| crystal | space group | functional | density [g/cm³] | energy above competing phases [meV/atom] | cohesive energy [eV/atom] | states at Fermi level [per eV per atom] |
|---|---|---|---|---|---|---|
| Al2C | P-3m1 | r2SCAN | 2.67 | 92 | 5.01 | 0.10 |